Simulation summary

With r²SCAN, we obtain for La2Zn3AlGe4 in P-4m2 a plasma energy ħω_p of 4.87 eV, a v_F,rms of 7.80 ×10⁵ m/s, a product of electrical resistivity ρ and carrier mean free path λ of 18.0 ×10⁻¹⁶ Ω m², a smallest principal plasma frequency of 1.67 eV, a ħω_p (max) of 5.84 eV and a ρλ along the most favorable axis of 12.8 ×10⁻¹⁶ Ω m². Calculations on Y₃Zr₂Sb₃ in P6₃/mcm with r2SCAN+rVV10 yield a plasma energy ħω_p of 2.94 eV, a v_F,rms of 4.25 ×10⁵ m/s, a product of electrical resistivity ρ and carrier mean free path λ of 25.7 ×10⁻¹⁶ Ω m², a smallest principal plasma frequency of 2.64 eV, a ħω_p (max) of 3.47 eV and a ρλ along the most favorable axis of 20.2 ×10⁻¹⁶ Ω m². With r²SCAN, we obtain for Hf₃Ni₁₂Ga in P4/mmm a plasma energy ħω_p of 2.12 eV, a v_F,rms of 2.25 ×10⁵ m/s, a product of electrical resistivity ρ and carrier mean free path λ of 36.0 ×10⁻¹⁶ Ω m², a smallest principal plasma frequency of 1.78 eV, a ħω_p (max) of 2.27 eV and a ρλ along the most favorable axis of 30.4 ×10⁻¹⁶ Ω m². With r²SCAN, we obtain for SrCu₅Al₇ in Imm2 a plasma energy ħω_p of 5.05 eV, a v_F,rms of 7.94 ×10⁵ m/s, a product of electrical resistivity ρ and carrier mean free path λ of 15.9 ×10⁻¹⁶ Ω m², a smallest principal plasma frequency of 4.67 eV, a ħω_p (max) of 5.66 eV and a ρλ along the most favorable axis of 13.0 ×10⁻¹⁶ Ω m². Calculations on Mg₂Ga₆Ge in Immm with r²SCAN yield a plasma energy ħω_p of 8.07 eV, a v_F,rms of 11.6 ×10⁵ m/s, a product of electrical resistivity ρ and carrier mean free path λ of 9.46 ×10⁻¹⁶ Ω m², a smallest principal plasma frequency of 7.95 eV, a ħω_p (max) of 8.19 eV and a ρλ along the most favorable axis of 9.17 ×10⁻¹⁶ Ω m². Calculations on Ti₄CoIr₃ in I4/mmm with r²SCAN yield a plasma energy ħω_p of 3.77 eV, a v_F,rms of 3.33 ×10⁵ m/s, a product of electrical resistivity ρ and carrier mean free path λ of 12.4 ×10⁻¹⁶ Ω m², a smallest principal plasma frequency of 3.01 eV, a ħω_p (max) of 4.10 eV and a ρλ along the most favorable axis of 10.5 ×10⁻¹⁶ Ω m². With r2SCAN+rVV10, we obtain for Ta2S8I in I422 a plasma energy ħω_p of 1.39 eV, a v_F,rms of 4.86 ×10⁵ m/s, a product of electrical resistivity ρ and carrier mean free path λ of 134 ×10⁻¹⁶ Ω m², a smallest principal plasma frequency of 0.21 eV, a ħω_p (max) of 2.39 eV and a ρλ along the most favorable axis of 45.9 ×10⁻¹⁶ Ω m². With r²SCAN, we obtain for NbFe2 in Fd-3m a plasma energy ħω_p of 4.19 eV, a v_F,rms of 2.91 ×10⁵ m/s, a product of electrical resistivity ρ and carrier mean free path λ of 8.81 ×10⁻¹⁶ Ω m² and a spin polarisation of the current of 19 %. Calculations on Sr2CaRh2 in Immm with r²SCAN yield a plasma energy ħω_p of 3.27 eV, a v_F,rms of 5.04 ×10⁵ m/s, a product of electrical resistivity ρ and carrier mean free path λ of 24.9 ×10⁻¹⁶ Ω m², a smallest principal plasma frequency of 2.79 eV, a ħω_p (max) of 3.91 eV and a ρλ along the most favorable axis of 19.3 ×10⁻¹⁶ Ω m². With r2SCAN+rVV10, we obtain for BaThTe₄ in C2/m a plasma energy ħω_p of 3.07 eV, a v_F,rms of 12.2 ×10⁵ m/s, a product of electrical resistivity ρ and carrier mean free path λ of 63.3 ×10⁻¹⁶ Ω m², a smallest principal plasma frequency of 0.07 eV, a ħω_p (max) of 5.32 eV and a ρλ along the most favorable axis of 21.1 ×10⁻¹⁶ Ω m². With r²SCAN, we obtain for Sc₄CoPt₂Zn in R3̄m a plasma energy ħω_p of 3.68 eV, a v_F,rms of 4.90 ×10⁵ m/s, a product of electrical resistivity ρ and carrier mean free path λ of 18.5 ×10⁻¹⁶ Ω m², a smallest principal plasma frequency of 3.64 eV, a ħω_p (max) of 3.70 eV and a ρλ along the most favorable axis of 18.4 ×10⁻¹⁶ Ω m². Calculations on Er5Sb3 in Pnma with r2SCAN+rVV10 yield a plasma energy ħω_p of 1.37 eV, a v_F,rms of 1.73 ×10⁵ m/s, a product of electrical resistivity ρ and carrier mean free path λ of 49.5 ×10⁻¹⁶ Ω m², a smallest principal plasma frequency of 1.28 eV, a ħω_p (max) of 1.41 eV and a ρλ along the most favorable axis of 44.1 ×10⁻¹⁶ Ω m². With r²SCAN, we obtain for Cr₂RhC in R3m a plasma energy ħω_p of 3.47 eV, a v_F,rms of 2.46 ×10⁵ m/s, a product of electrical resistivity ρ and carrier mean free path λ of 10.9 ×10⁻¹⁶ Ω m², a smallest principal plasma frequency of 2.38 eV, a ħω_p (max) of 3.91 eV and a ρλ along the most favorable axis of 9.02 ×10⁻¹⁶ Ω m². Calculations on BaEu2NiO5 in Immm with r2SCAN+U yield a plasma energy ħω_p of 0.71 eV, a v_F,rms of 0.94 ×10⁵ m/s, a product of electrical resistivity ρ and carrier mean free path λ of 115 ×10⁻¹⁶ Ω m², a smallest principal plasma frequency of 0.53 eV, a ħω_p (max) of 0.90 eV and a ρλ along the most favorable axis of 99.9 ×10⁻¹⁶ Ω m². With r²SCAN, we obtain for BaY₃(BO₃)₄ in R32 a plasma energy ħω_p of 0.74 eV, a v_F,rms of 0.72 ×10⁵ m/s, a product of electrical resistivity ρ and carrier mean free path λ of 69.7 ×10⁻¹⁶ Ω m², a smallest principal plasma frequency of 0.56 eV, a ħω_p (max) of 0.82 eV and a ρλ along the most favorable axis of 60.5 ×10⁻¹⁶ Ω m². Calculations on Ag5Sn2Te7 in C2 with r2SCAN+rVV10 yield a plasma energy ħω_p of 1.89 eV, a v_F,rms of 3.47 ×10⁵ m/s, a product of electrical resistivity ρ and carrier mean free path λ of 51.5 ×10⁻¹⁶ Ω m², a smallest principal plasma frequency of 1.56 eV, a ħω_p (max) of 2.07 eV and a ρλ along the most favorable axis of 42.8 ×10⁻¹⁶ Ω m². Calculations on Ba₆PdAgAu₂ in R3 with r²SCAN yield a plasma energy ħω_p of 1.80 eV, a v_F,rms of 2.86 ×10⁵ m/s, a product of electrical resistivity ρ and carrier mean free path λ of 46.7 ×10⁻¹⁶ Ω m², a smallest principal plasma frequency of 1.65 eV, a ħω_p (max) of 2.08 eV and a ρλ along the most favorable axis of 39.0 ×10⁻¹⁶ Ω m². Calculations on Sc₄PdZn₃ in P4/mmm with r²SCAN yield a plasma energy ħω_p of 4.38 eV, a v_F,rms of 4.42 ×10⁵ m/s, a product of electrical resistivity ρ and carrier mean free path λ of 12.1 ×10⁻¹⁶ Ω m², a smallest principal plasma frequency of 3.95 eV, a ħω_p (max) of 4.59 eV and a ρλ along the most favorable axis of 11.1 ×10⁻¹⁶ Ω m². With r²SCAN, we obtain for Mg₈Au₂In in C2/m a plasma energy ħω_p of 5.58 eV, a v_F,rms of 8.09 ×10⁵ m/s, a product of electrical resistivity ρ and carrier mean free path λ of 13.8 ×10⁻¹⁶ Ω m², a smallest principal plasma frequency of 4.78 eV, a ħω_p (max) of 6.10 eV and a ρλ along the most favorable axis of 12.0 ×10⁻¹⁶ Ω m². With r²SCAN, we obtain for Pd₇InSn₂ in I4/mmm a plasma energy ħω_p of 5.36 eV, a v_F,rms of 7.79 ×10⁵ m/s, a product of electrical resistivity ρ and carrier mean free path λ of 14.0 ×10⁻¹⁶ Ω m², a smallest principal plasma frequency of 4.93 eV, a ħω_p (max) of 6.13 eV and a ρλ along the most favorable axis of 10.9 ×10⁻¹⁶ Ω m². With r2SCAN+rVV10, we obtain for NiPo₂ in P3̄m1 a plasma energy ħω_p of 5.37 eV, a v_F,rms of 6.98 ×10⁵ m/s, a product of electrical resistivity ρ and carrier mean free path λ of 13.1 ×10⁻¹⁶ Ω m², a smallest principal plasma frequency of 4.74 eV, a ħω_p (max) of 5.66 eV and a ρλ along the most favorable axis of 12.4 ×10⁻¹⁶ Ω m². Calculations on ScPt2Si2 in C2/m with r²SCAN yield a plasma energy ħω_p of 4.66 eV, a v_F,rms of 6.63 ×10⁵ m/s, a product of electrical resistivity ρ and carrier mean free path λ of 16.0 ×10⁻¹⁶ Ω m², a smallest principal plasma frequency of 4.08 eV, a ħω_p (max) of 5.58 eV and a ρλ along the most favorable axis of 11.1 ×10⁻¹⁶ Ω m². With r²SCAN, we obtain for Pb2MgIrO6 in P21/c a plasma energy ħω_p of 0.71 eV, a v_F,rms of 2.06 ×10⁵ m/s, a product of electrical resistivity ρ and carrier mean free path λ of 206 ×10⁻¹⁶ Ω m², a smallest principal plasma frequency of 0.50 eV, a ħω_p (max) of 0.85 eV and a ρλ along the most favorable axis of 158 ×10⁻¹⁶ Ω m². Calculations on SrYGa₃ in Cmcm with r²SCAN yield a plasma energy ħω_p of 3.14 eV, a v_F,rms of 4.75 ×10⁵ m/s, a product of electrical resistivity ρ and carrier mean free path λ of 25.3 ×10⁻¹⁶ Ω m², a smallest principal plasma frequency of 1.67 eV, a ħω_p (max) of 3.82 eV and a ρλ along the most favorable axis of 17.8 ×10⁻¹⁶ Ω m².